First-principles data

compound	space group	case	functional	remark	vacuum work function [eV]
NbSiAs	P4/nmm	(100) surface, 7.0 Å film	r2SCAN	-	4.50
NbTa3C2S4	-	sheet	rev-vdW-DF2	doubtful	5.69